* bare Mo(110), surface Mo atom (bonded to 10 Mo, and to C and Ga of the adsorbate; 0.1 Å above the adsorbate-free surface's top heavy atom) beside reacted GaMe3 (split into CH3Ga (on Mo) and 2 × CH3 (on Mo)), coverage 0.89 per nm²: r2SCAN ΔSCF on r2SCAN+rVV10 geometries (remark: its lab check passed, but had no case like this; other products may be lower) core-level Mo 3d5/2 binding energy (from the Fermi level, calibrated to one measured line) 227.82 eV, core-level Mo 3d5/2 binding-energy shift (relative to the substrate's own line) -0.07 eV, initial-state part of the Mo 3d5/2 shift (relative to the substrate's own line) 0.08 eV, final-state (screening) part of the Mo 3d5/2 shift (relative to the substrate's own line) -0.15 eV